DFT results

At the rev-vdW-DF2 level, rhombohedral BiSbTe3 [R3m] shows an atomic volume of 34 A^3/atom.